1. TaNbCSi [R3m]: PET-OMat-S (machine-learned potential) formation energy from the elements -0.4 eV atom⁻¹